Compound, Space group, System, Functional, Remark, Result
Ag2In2Te3S, C2, interstitial H, hybrid DFT (HSE06), -, transition level ε(+/0) measured from the VBM 1.05 eV; transition level ε(+/0) measured down from the CBM 0.01 eV
double perovskite barium indium niobate, -, potassium substituting for barium (K_Ba), DD-RSH-CAM, -, transition level ε(+/0) measured from the VBM 1.17 eV; transition level ε(+/0) measured down from the CBM 5.11 eV; transition level ε(0/-) measured from the VBM 1.38 eV; transition level ε(0/-) measured down from the CBM 4.90 eV
monoclinic As1 Sb1 Sn1 Zn1, Cc, vacancy on the antimony sublattice (V_Sb), r2SCAN+rVV10 with HSE06 band edges, -, number of unpaired electrons per defect of charge 0 1; number of unpaired electrons per defect of charge -1 0.00
rhombohedral Bi3 La1 Mg3, R-3, bismuth self-interstitial (Bi_i), r2SCAN+rVV10 with HSE06 band edges, further charges may be stable, number of unpaired electrons per defect of charge +3 0.00; number of unpaired electrons per defect of charge +2 1; number of unpaired electrons per defect of charge -1 0.00; number of unpaired electrons per defect of charge -2 1
orthorhombic As1 Ge1 Se1, Pnna, "oxygen substituting for selenium (O_Se), growth conditions most conducive to defect formation", r2SCAN+rVV10 with HSE06 band edges, further charges may be stable, formation energy E_f of the defect with charge 0 for a Fermi level at the top of the valence band 0.71 eV; formation energy E_f of the defect with charge -2 for a Fermi level at the top of the valence band 5.03 eV
tetragonal Al2 Ge1 Se1, I-42d, vanadium substituting for aluminum, hybrid DFT (HSE06), -, transition level ε(0/-) measured from the VBM 1.39 eV; transition level ε(0/-) measured down from the CBM 0.42 eV
V3O5, P2/c, "(001) surface, ending in half a plane of O over 2 O and 2 V, from the bulk band edges", r2SCAN+U, -, conduction band minimum below the vacuum level 4.5 eV
monoclinic Ag2 Mg1 S1 Se3 Si1, Cm, "fluorine substituting for selenium (F_Se), Wyck. 4b, frac. coords. 0.11 0.23 0.71", r2SCAN with HSE06 band edges, -, photoluminescence linewidth at 300 K for recombination of a valence-band hole with the defect in charge state -1 0.45 eV
tetragonal Se1 Si1 Y2, I4_1/amd, "(0 0 1) slab, Se1 Si1 Y2-terminated, with Se1 Si1 Y2 beneath", DFT (r2SCAN), -, mean of the two principal surface stresses (tension positive) 1.4 N/m
monoclinic Br4 Pb1 Sr1, P2/m, -, r2SCAN+rVV10, -, formation energy per atom -1.7 eV/atom
rhombohedral ordered Ba1.5Sr0.5ZnWO6, R3m, hydrogen interstitial (H_i), r2SCAN with HSE06 band edges, further charges may be stable, photoluminescence linewidth at 300 K for recombination of a valence-band hole with the defect in charge state 0 0.67 eV
TbZn3, Pnma, "(101) surface, ending in Zn over Tb", DFT (r2SCAN), -, out-of-plane displacement of outer zinc atoms (positive away from the slab centre) -0.20 angstrom